Calculated properties

* the reaction Ir(hfac)(CO)2* → Ir(hfac)(CO)* + CO* on Ir(111) precovered with 5.6 NH per nm², 1.61 nm² cell, hfac: hexafluoroacetylacetonate: optB88-vdW//rev-vdW-DF2 (remark: the same calculation in rev-vdW-DF2 missed its lab check on clean surfaces' barriers; the layer has a lower arrangement that the search missed; the barrier may be too high, as the path starts above the reactants' lowest state; counts from the reactant's rearranged layer; the top may be too high, as its layer is in a higher form than the reactant's; the search may have missed a lower arrangement of the layer) transition-state energy relative to the gas-phase reactant -2.04 eV, transition-state energy relative to that on the clean surface, both referenced to the gas phase 0.51 eV
* m-HfO$_{2}$(001) on a-SiO$_{2}$, Si atom (bonded to 1 F at 1.57 Å and 3 O at 1.61 to 1.67 Å; bonded to the added F; 1.4 Å into the amorphous SiO2 from the interface) at an O vacancy with added 2 F (charge 0; 0.1 Å into the amorphous SiO2 from the interface) in a stack: r2SCAN ΔSCF on HSE06 geometries (remark: atoms' shifts narrowly missed their lab check; one small model of the interface; atoms move off their sites; the frozen core made Si's shifts 12% too large in test molecules) XPS binding-energy shift of Si 2p from the same atom's defect-free value 0.81 eV